Formula, Case, Method, Remark, Result
"TiN(111), with a full layer of O in the places of the next N, after adsorbing 3.2 F per nm²", "reaction HF(g) → F(surface) + 1/2 H2(g), cell area 0.93 nm²", RPBE//r2SCAN+rVV10, "not checked against measurements; a rebuilt layer, which a real surface needn't reach", mean reaction energy (from zero up to this coverage) -1.39 eV
"initially bare amorphous HfO2, after replacing 7.5 O per nm² by 2 Cl each", "reaction O(surface) + 2 HCl(g) → 2 Cl(surface) + H2O(g), 1.20 nm² cell", rev-vdW-DF2//r2SCAN+rVV10, "not checked against measurements; a rebuilt layer, which a real surface needn't reach; one patch of a glass that a learned potential made; the slab may be too thin", mean reaction energy (from zero up to this coverage) -0.90 eV; mean reaction energy (from 5.0 per nm² up to this coverage) -0.21 eV
initially bare a-InGaZnO4 after replacement of 1.7 O/nm² with F (2 F per O replaced), "reaction O(surface) + F2(g) → 2 F(surface) + 1/2 O2(g), cell area 1.16 nm²", HSE06//r2SCAN+rVV10, not checked against measurements; one patch of a glass that a learned potential made, mean reaction energy (from zero up to this coverage) -5.02 eV
"hydroxylated (0001) surface of wurtzite ZnO, bearing 5.6 bridging OH per nm², after uptake of 1.8 HF per nm²", "reaction HF(g) → HF(surface, split or whole), cell area 1.08 nm²", HSE06//r2SCAN+rVV10, "not checked against measurements; a rebuilt layer, which a real surface needn't reach; the polar slab has an unscreened field", mean reaction energy (from zero up to this coverage) -1.64 eV; mean reaction energy (from 0.9 per nm² up to this coverage) -1.62 eV
"originally pristine, bare β-phase Si3N4(10-10) surface with 3 O in place of 2 N at each of 0.8 locations per square nanometer", "reaction 2 N(surface) + 3/2 O2(g) → 3 O(surface) + N2(g), cell area 1.32 nm²", rev-vdW-DF2//r2SCAN+rVV10, "not checked against measurements; a rebuilt layer, which a real surface needn't reach", mean reaction energy (from zero up to this coverage) -12.36 eV
"initially bare anatase TiO2(101), after replacing 5.2 O per nm² by S", "reaction O(surface) + H2S(g) → S(surface) + H2O(g), cell area 1.16 nm²", rev-vdW-DF2//r2SCAN+rVV10, not checked against measurements, mean reaction energy (from zero up to this coverage) 0.23 eV; mean reaction energy (from 3.4 per nm² up to this coverage) 0.24 eV
"fluorinated α-Al2O3(0001) with a bridging F coverage of 15.3 per nm², in which 2.2 O per nm² have been replaced by 2 F each", "reaction O(surface) + F2(g) → 2 F(surface) + 1/2 O2(g), cell area 1.37 nm²", RPBE//r2SCAN+rVV10, "not checked against measurements; a rebuilt layer, which a real surface needn't reach", mean reaction energy (from zero up to this coverage) -3.67 eV
"H adsorbed on clean RuAl(110), coverage 16.0 nm⁻²", "reaction 1/2 H2(g) → H(surface), cell area 1.00 nm²", r2SCAN+rVV10, this method missed its lab check; r2SCAN+rVV10's magnetism here may be an artefact, mean reaction energy (from zero up to this coverage) -0.65 eV; mean reaction energy (from 12.0 per nm² up to this coverage) -0.46 eV
initially clean Ni(100) after adsorption of 12.5 H atoms per nm², "reaction H(g) → H(surface), cell area 0.96 nm²", rev-vdW-DF2//r2SCAN+rVV10, r2SCAN+rVV10 missed its lab check; its electronic state is in doubt, mean reaction energy (from zero up to this coverage) -2.95 eV
initially clean Ir(111) after adsorption of 15.7 S atoms per nm², "reaction H2S(g) → S(surface) + H2(g), cell area 0.76 nm²", r2SCAN+rVV10, "this method missed its lab check; a rebuilt layer, which a real surface needn't reach", mean reaction energy (from zero up to this coverage) -0.77 eV
"rearranged form of fluorinated β-Ga2O3(010), with terminal F and bridging F, after replacing 0.7 O per nm² by 2 F each", "reaction O(surface) + F2(g) → 2 F(surface) + 1/2 O2(g), cell area 1.37 nm²", r2SCAN+rVV10, not checked against measurements, mean reaction energy (from zero up to this coverage) -4.00 eV
"rearranged form of α-cristobalite SiO2(101) with NH2, after replacing 1.2 NH2 per nm² by Cl", "reaction NH2(surface) + HCl(g) → Cl(surface) + NH3(g), 1.63 nm² cell", r2SCAN+rVV10, "not checked against measurements; the surface is metastable, as it has a lower form", mean reaction energy (from zero up to this coverage) -0.31 eV; mean reaction energy (from 0.6 per nm² up to this coverage) -0.35 eV